{"formula": "Hg₂Zn₃S₄Se", "sg": "R3m", "xc": "WC", "V/N [Å³ per atom]": 23}